Simulation summary

Compound  System  Method  Remark  Result
HfI4 adsorbed on amorphous SiO2 with 4.1 F per nm²  coverage 0.69 per nm², intact  r2SCAN+rVV10  one small patch, and a learned potential made the glass; the surface is metastable, as it has a lower form  adsorbate net charge from Bader analysis 0.08 e; adsorbate-induced shift of the vacuum level -0.05 eV
monoclinic HfO2  H-vacancy pair (H_i–V_O), charge -2, at a 4-fold site of O, C1 symmetry, local vibrational mode: the highest of 3  r2SCAN  -  fraction of the mode's kinetic energy localized on the defect's H atom 0.99